r²SCAN run on Hf (space group P6_3/mmc, hexagonal), substitutional Ti dopant finished: Ti magnetic moment = 0 μB, V_rel = -4.8 Å³, minimum Ti-Hf distance = 3.09 angstrom